Calculated properties

We ran PBEsol ΔSCF on r²SCAN+rVV10 geometries on a surface Co atom (bonded to 7 Si, and to Si of the adsorbate; 0.5 Å below the adsorbate-free surface's top heavy atom) beside reacted SiH3(NMe2) (split into C2H8NSi (on Co and Si) and H (on Co and Si)) on bare CoSi2(111), ending in a Si-Co-Si trilayer (coverage 0.91 per nm²) (remark: its lab check passed, but had no case like this; other products may be lower) and found that its Co 2p3/2 BE shift from the substrate signal is 0.19 eV.
When a surface Co atom (bonded to 9 Co, and to O of the adsorbate; 0.2 Å above the adsorbate-free surface's top heavy atom; one of 6 alike) beside reacted MeSO3H (split into CH3O2S (on Co) and OH (on Co)) on clean Co(0001) (coverage = 1.19/nm2) is calculated with r²SCAN ΔSCF on r²SCAN+rVV10 geometries (remark: its lab check passed, but had no case like this; other products may be lower; about the mean of a spin-split line), the Co 2p3/2 BE shift from the substrate signal is -0.14 eV, the Co 2p3/2 CLS in the initial-state approximation, relative to the substrate peak is -0.14 eV and the final-state contribution to the Co 2p3/2 core-level shift relative to the substrate peak is 0.00 eV.